Computed values

wurtzite Al0.75Sc0.25N with Gd on 8.33% of the cation sites, stress-free, one quasi-random Al32Sc12Gd4N48 cell | HSE06 on r2SCAN+rVV10 geometries (remark: this method missed its lab check; 4f levels left out) | calculated band gap (counting any defect levels) 4.38 eV